Calculated properties

Q: What does rev-vdW-DF2 give for a (11-20)-oriented Al4Cu2Ti surface [R3m] (5.6 Å thin film)?
A: The density of states within about 0.2 eV of the Fermi energy is 0.523 states/eV per atom.

Task: estimate the r²SCAN+SOC result for Ir3LaMg3Y2 [Amm2] (remark: doubtful: it includes the strain energy of another functional's geometry).
Answer: ΔHf -0.66 eV atom⁻¹